First-principles data

Formula & System & Method & Remark & Result \\
\hline
aqueous-phase rupture of the Si–O linkage by H3PO4 in SiF3-OAs(OH)2 (a cluster mimicking oxide doped with arsenic) & plus 3 explicit H2O, etchant conc. 1 M, proceeding associatively & ωB97M-V/C-PCM//B3LYP-D4 & this method missed its lab check & fourth transition-state free energy with respect to infinitely separated reactants (silicon–oxygen bond cleavage, 25 °C) 52.0 kJ mol⁻¹; ΔG of the product complex vs. separated reactants (25 °C) 39.9 kJ mol⁻¹ \\
water attack facilitated by H3PO4(aq) on the SiN_x model cluster Si(NHSiH3)(OH)2-NHSiH3 with rupture of the Si–N bond & plus 3 explicit H2O, etchant conc. 1 M, proceeding associatively & ωB97M-V/C-PCM//B3LYP-D4 & this method missed its lab check & fourth transition-state free energy with respect to infinitely separated reactants (silicon–nitrogen bond cleavage, 25 °C) 20.5 kJ mol⁻¹; ΔG of the product complex vs. separated reactants (25 °C) -29.6 kJ mol⁻¹ \\
H3PO4-aided Si-N hydrolysis step in aqueous etching of hydrogen-rich nitride or polysilazane (cluster model SiH(NH2)2-NHSiH3) & plus 3 explicit H2O, etchant conc. 1 M, proceeding associatively & ωB97M-V/C-PCM//B3LYP-D4 & this method missed its lab check; in ωB97M-V/SMD it lies below a neighboring minimum, so is no barrier from that side & free energy of the H-transfer transition state TS4 relative to the isolated reactants at 25 °C -33.2 kJ mol⁻¹; Gibbs energy of the sixth transition state relative to the separated reactants (H transfer, 25 °C) -1.5 kJ/mol; Gibbs energy of the seventh transition state relative to the separated reactants (H transfer, 25 °C) 2.9 kJ/mol \\
water attack facilitated by H3PO4(aq) on the SiN_x model cluster Si(NH2)F2-NH2 with rupture of the Si–N bond & plus 3 explicit H2O, etchant conc. 1 M, proceeding associatively & r2SCAN-D4/SMD//B3LYP-D4 & this method missed its lab check; in ωB97M-V/SMD it lies below a neighboring minimum, so is no barrier from that side & free energy of the H-transfer transition state TS4 relative to the isolated reactants at 25 °C -94.8 kJ mol⁻¹ \\
H2PO4⁻-assisted hydrolysis of the Si–N bond in Si(NH2)3-NH2 (a silicon nitride cluster model) in aqueous solution & plus 3 explicit H2O, etchant conc. 1 M, proceeding associatively & LC-ωPBE-D3(BJ)/SMD//B3LYP-D4 & this method missed its lab check; in ωB97M-V/SMD it lies below a neighboring minimum, so is no barrier from that side & free energy of the H-transfer transition state TS4 relative to the isolated reactants at 25 °C -5.3 kJ mol⁻¹; TS5 Gibbs energy minus the sum of the isolated reactant Gibbs energies (2 H transfers, T = 25 °C) -19.5 kJ mol⁻¹ \\
the aqueous cleavage of the Si-O bond of Si(OH)2F-OSiH3 (a cluster model of SiO2) by water (helped by acetic acid) & 3 further explicit waters, etchant at 1 mol/L, associative path & LC-ωPBE-D3(BJ)/SMD//B3LYP-D4 & this method missed its lab check & fourth transition-state free energy with respect to infinitely separated reactants (silicon–oxygen bond cleavage, 25 °C) 56.5 kJ mol⁻¹; ΔG of the product complex vs. separated reactants (25 °C) 23.9 kJ mol⁻¹ \\
HF-induced splitting of SiF3-OSi(OH)3 (SiO2 model cluster) at its Si–O bond under aqueous conditions & plus 3 explicit H2O, etchant conc. 1 M, proceeding associatively & r2SCAN-D4/SMD//B3LYP-D4 & this method missed its lab check & fourth transition-state free energy with respect to infinitely separated reactants (silicon–oxygen bond cleavage, 25 °C) 12.1 kJ mol⁻¹; ΔG of the product complex vs. separated reactants (25 °C) 1.2 kJ mol⁻¹ \\
Si-N cleavage in SiH2(NH2)-NHSiH3 (cluster model of H-rich nitride or polysilazane, water as reactant and solvent) & neat H₂O, associative path, 3 added explicit H₂O & PBE0-D3(BJ)/SMD//B3LYP-D4 & this method missed its lab check; no saddle was found, so a constrained structure stands in for it & fourth transition-state free energy with respect to infinitely separated reactants (silicon–nitrogen bond cleavage, 25 °C) 6.7 kJ mol⁻¹ \\